Calculated properties

* monoclinic NiTi₂W₃ (C2, #5), 4 GPa: HSE06 density of states within about 0.2 eV of the Fermi level 0.515 states/eV per atom